DFT results

Calculations on monoclinic BrNbO₂ [P2₁/m] (gap: HSE06) with the Bethe-Salpeter equation (on r²SCAN's bands) yield a binding energy of the lowest singlet exciton by the Bethe-Salpeter equation of 0.378 eV, a height of the first bright exciton above the lowest singlet of 0.000 meV, a total oscillator strength of the first bright exciton of 0.40 per nm³, a best-polarised oscillator strength of the first bright exciton of 1.2 per nm³ and a height of the lowest singlet exciton above the lowest triplet of 24.3 meV.
Calculations on NbOCl2F [Cmc21] (gap: G0W0) with the Bethe-Salpeter equation (on r²SCAN's bands) yield a binding energy of the lowest singlet exciton by the Bethe-Salpeter equation of 0.665 eV, a separation of the lowest singlet from the first that isn't dark of 0.000 meV and a height of the lowest singlet exciton above the lowest triplet of 182.6 meV.
With the Bethe-Salpeter equation (on r²SCAN's bands), we obtain for orthorhombic Ba(OH)₂·H₂O [Pmc2₁] a binding energy of the lowest singlet exciton by the Bethe-Salpeter equation of 0.869 eV, a height of the first bright exciton above the lowest singlet of 0.000 meV, a separation of the lowest singlet from the first that isn't dark of 0.000 meV, a total oscillator strength of the first bright exciton of 0.19 per nm³, a best-polarised oscillator strength of the first bright exciton of 0.6 per nm³ and a height of the lowest singlet exciton above the lowest triplet of 158.3 meV.